Computed values

Within r2SCAN with HSE06 band edges, the point defect F_i in Ba3Al2F12 (barium aluminum fluoride) (#58) is found to have a zero phonon line (electron capture at charge 0) of 6.71 eV, a relaxation energy (electron capture at charge 0) of 2.94 eV, an emission peak if radiative (electron capture at charge 0) of 3.76 eV and an emission width at 300 K (electron capture at charge 0) of 0.98 eV.
F on S's site in Cu2SiS3 (Cmc21) (site 4a at 0 0.34 0.84, in the growth that favours it most) was studied in r2SCAN with HSE06 band edges, where its formation energy with Fermi level in mid gap equals 1.66 eV.
The point defect V_F in AgZnAlF6 (silver zinc aluminum fluoride) (#163) (under the most favorable growth conditions for the defect) was studied in r2SCAN with HSE06 band edges, where its formation energy with Fermi level in mid gap equals 2.41 eV.
Within r²SCAN, a (100)-oriented surface of TaNb5Sb2 (tantalum niobium antimonide) (#115) (Nb2Sb-terminated, with Nb beneath) is found to have a work function of 4.0 eV.
Vacancy-assisted diffusion of substitutional Hf on La sites in hexagonal lanthanum oxide (2- charge state) was studied in r²SCAN, where its migration barrier (within the (0 0 1) plane) equals 1.83 eV, its top of the highest hop in which the guest moves equals 1.83 eV and its upper bound on the migration barrier (in all three dimensions) equals 3.13 eV.
Within r²SCAN, BaCu(SeO3)2(100) surface (#31) (Se-terminated, with O beneath, from the bulk band edges) is found to have an electron affinity of 3.8 eV.
Si on B's site in beta-B2O3 (Cmc21) was studied in HSE06, where its transition level above valence band (+1/-1) equals 6.26 eV and its transition level below conduction band (+1/-1) equals 4.38 eV.
A (001)-oriented surface of TaWB (tantalum tungsten boride) (#63) (terminated by half a plane of TaWB, with TaWB beneath) was studied in r²SCAN, where its outer atoms move out from slab middle (W) equals -0.19 Å, its outer atoms move out from slab middle (B) equals -0.19 Å and its outer atoms move out from slab middle (Ta) equals -0.16 Å.
Within r2SCAN with HSE06 band edges, interstitial H in Li5ReO6 (C2/m) (remark: further charges may be stable) is found to have a transition level above valence band (+1/0) of 2.58 eV and a transition level below conduction band (+1/0) of 1.02 eV.
Within r²SCAN, a (101)-oriented surface of La3Gd5O12 (lanthanum gadolinium oxide) (#24) (O-terminated, with GdO, La2O2, GdO, O and LaO2 beneath, from the bulk band edges) is found to have an ionization potential of 4.6 eV.
Within HSE06, Fe on Ga's site next to Zr on Ga's site in beta-Ga2O3 (C2/m) (remark: shallow levels aren't counted) is found to have a highest stable charge of 1 e and a lowest stable charge of 0 e.
Within r2SCAN+U, the (001) surface of NiGeO3 (Pmma) (ending in O over Ge and 2 O) is found to have an outer atoms move out from slab middle (O) of -0.09 Å.
A (10-11)-oriented surface of Ba-Ag-Zn compound BaAgZn (#187) (Zn-terminated, with Ba beneath) was studied in r²SCAN, where its work function equals 2.6 eV.
The point defect H_i in magnesium telluride (#216) (under the most favorable growth conditions for the defect) was studied in r2SCAN+rVV10 with HSE06 band edges, where its formation energy with Fermi level at valence band top (charge +1) equals 0.70 eV and its formation energy with Fermi level at valence band top (charge -1) equals 3.62 eV.
Within HSE06, the N_O-La_Zr complex in zircon (ZrSiO4) (remark: La_Zr–N_O(+3) may not be converged; the host may rearrange around La_Zr–N_O(+3)) is found to have a metastable transition level above valence band (+3/+2) of 1.45 eV and a metastable transition level below conduction band (+3/+2) of 5.00 eV.
The O_i-Si_C complex in 4H-silicon carbide was studied in HSE06 (remark: shallow levels aren't counted), where its lowest stable charge equals -2 e.
Within r2SCAN+rVV10, the point defect V_In⁰ in silver indium telluride (#122) (at the In-rich extreme) is found to have a formation energy of 2.8 eV.
The point defect Al_Zn in SrZnSn(PO4)2 (#2) was studied in r2SCAN with HSE06 band edges, where its zero phonon line (hole capture at charge 0) equals 2.95 eV, its relaxation energy (hole capture at charge 0) equals 1.52 eV, its mean phonon energy (hole capture at charge 0) equals 44 meV, its lower bound on the Huang Rhys factor (hole capture at charge 0) equals 35.0, its classical barrier to nonradiative capture (hole capture at charge 0) equals 0.34 eV and its emission peak if radiative (hole capture at charge 0) equals 1.43 eV.
The point defect As_Ge in dicalcium germanide (#225) was studied in r2SCAN with HSE06 band edges, where its transition level above valence band (+1/0) equals 1.01 eV and its transition level below conduction band (+1/0) equals 0.02 eV.
Within r2SCAN+rVV10, Sr3Ge2As4(010) surface (#14) (Sr2As-terminated, with As beneath, from the bulk band edges) is found to have an ionization potential of 4.1 eV.
Nb3SeBr6Cl (#156) was studied in r2SCAN+rVV10, where its exfoliation energy equals 16.3 meV/Å², its exfoliation energy equals 64 meV/atom, its layer step in vacuum level equals 0.67 eV, its layer thickness between outermost nuclei equals 3.59 Å and its layer strain when freed equals 0.0 %.
Within r²SCAN, potassium plumbite(01-1) surface (#2) (terminated by 2 K, with K2PbO3 beneath) is found to have a surface energy of 0.2 J/m².
The Sn_Si-C_Si complex in low quartz (silica) was studied in HSE06, where its binding energy (positive if they attract) (Fermi level at the valence band's top) equals 0.57 eV, its binding energy (positive if they attract) (Fermi level at mid-gap) equals 0.55 eV and its binding energy (positive if they attract) (between neutral defects) equals 0.55 eV.
The point defect La_Hg in HgIn4As4Se (#160) was studied in r2SCAN+rVV10 with HSE06 band edges, where its transition level above valence band (+1/0) equals 0.30 eV and its transition level below conduction band (+1/0) equals 0.00 eV.
The point defect Sn_Ga in Ba4Ga2O7 (barium gallium oxide) (#14) (at (0.07, 0.07, 0.2) on a 4e lattice site) was studied in r2SCAN with HSE06 band edges (remark: further charges may be stable), where its emission width at 300 K (hole capture at charge -1) equals 0.65 eV.
The P_Si-F_O complex in disilicon dinitride oxide (#36) was studied in r²SCAN, where its transition level above valence band (+2/+1) equals 1.26 eV, its transition level above valence band (+1/0) equals 1.67 eV and its transition level above valence band (0/-2) equals 4.54 eV.
Within r²SCAN, a (10-11)-oriented surface of Y3Mg2TiS8 (yttrium magnesium titanium sulfide) (#166) (terminated by half a plane of Y, with Mg beneath) is found to have an outer atoms move out from slab middle (Y) of -0.41 Å.
Within HSE06, the point defect Ba_i in Ba3NF3 (#11) (remark: further charges may be stable) is found to have a transition level above valence band (+2/+1) of 1.83 eV, a transition level below conduction band (+2/+1) of 0.44 eV, a transition level above valence band (+1/0) of 2.06 eV and a transition level below conduction band (+1/0) of 0.21 eV.
Within r2SCAN+rVV10, the Hg–Mg exchange defect in MgHgTe2 (magnesium mercury telluride) (#160) (charge: 0) is found to have an energy to exchange two nearby atoms of 0.02 eV.
Ga2TeS2(110) surface (#109) (Ga-terminated, with half a plane of S and Te beneath) was studied in r2SCAN+rVV10, where its tensile surface stress averaged over directions equals -0.2 N/m.
Y(SeH)Se (#31) was studied in r2SCAN+rVV10, where its nearest neighbours (H–Se) equals 1.47 Å and its nearest neighbours (Y–Se) equals 2.82 Å.
Within r2SCAN+rVV10, yttrium monoxide (#164) is found to have an energy above hull of 78 meV/atom, a cohesive energy of 6.79 eV/atom and a density of 4.65 g/cm³.